- NiAs-type RhTe: r²SCAN (remark: doubtful) mean Fermi velocity 4.921 10⁵ m/s
- EuSiSb2 (P3m1): SCAN mean Fermi velocity 3.421 10⁵ m/s, largest spin moment on one atom 6.795 μB
- Ta3Ge (Pm-3m): r²SCAN (remark: doubtful) mean Fermi velocity 3.313 10⁵ m/s
- 1T-NbTe2 (P-3m1): DFT-LDA (remark: doubtful) mean Fermi velocity 4.591 10⁵ m/s